According to r2SCAN+rVV10 with HSE06 band edges, the aluminum arsenide (110) (F-43m)/tricalcium tungstate (10-1) (P21/c) interface has a valence band step from Ca3WO6 to AlAs of 3.16 eV and a conduction band step from Ca3WO6 to AlAs of 0.521 eV.

At the r2SCAN+rVV10 level, Fm-3m VH2(111) on 4H SiC(10-10) shows a smallest cross-interface atomic separation of 2.05 Å and an interfacial dipole of -0.160 eV.